First-principles data

| Crystal | Symmetry | Theory | E_f [eV/atom] |
|---|---|---|---|
| K3B6O10Cl | R3m | PBE0 | -2.5 |